compound, space group, system, functional, result
rhombohedral K2TaNbO6, #160, external pressure of 6 GPa, DFT-PBE, average electron effective mass 0.38 m_e
tetragonal Hf2VN3, #139, -, DFT-PBE, total magnetic moment per atom 0.25 Bohr magnetons per atom